DFT results

a parallel bilayer of BN midway between Ab Bc and Ab Ca stacking, sites lettered from the bottom, anions in capitals, doped by two symmetric gates, carriers at 300 K, atoms held fixed; rev-vdW-DF2 with spin-orbit coupling (remark: not checked against measurements); electronic free energy relative to Ab Bc stacking with 3×10¹³ holes per cm² 3.22 meV per unit cell; electronic free energy relative to Ab Bc stacking with 1×10¹³ holes per cm² 3.89 meV per unit cell; electronic free energy relative to Ab Bc stacking with 0.3×10¹³ holes per cm² 4.10 meV per unit cell; electronic free energy relative to Ab Bc stacking with no carriers 4.17 meV per unit cell